Simulation summary

| Formula | Symmetry | Functional | Remark | Formation energy [eV per atom] |
|---|---|---|---|---|
| tetragonal Mg3Hg3Zn2O8 | P4mm | MACE-MPA-0 (machine-learned potential) | - | -1.41 |
| tetragonal ZrVC | I-42d | PBEsol | - | -0.44 |
| orthorhombic Hg2Tl4Cl3F | C222 | r2SCAN | - | -0.97 |
| TaTiPd2Cu2Al2 | P-4m2 | PBEsol | - | -0.44 |
| LaRuGa5 | P4/mmm | WC | - | -0.49 |
| ZrNb4 | C2/m | PET-OMat-S (machine-learned potential) | - | 0.05 |
| monoclinic WHfSi2 | P2_1/m | r2SCAN+SOC | - | -0.37 |
| trigonal Ta2W3C2N3 | P3m1 | vdW-DF3-opt2 | - | -0.65 |
| ScPt5Si | P4/mmm | LDA | - | -0.98 |
| BaIr | R-3m | BEEF-vdW | - | -0.25 |
| orthorhombic WBiO4 | Pnc2 | OFR2 | doubtful: it includes the strain energy of another functional's geometry | -1.70 |
| tetragonal CaPtGeSi2 | I4mm | RPA@r2SCAN | - | -0.53 |
| tetragonal HfPd2Si2 | I4/mmm | LDA | - | -0.77 |
| orthorhombic Ca4Au4AsP3 | Fmm2 | HSE06 | - | -0.91 |
| Ba2ZrTiN4 | P4mm | PBEsol | - | -1.44 |
| trigonal CdMg2O3 | P3m1 | HSE06 | - | -2.08 |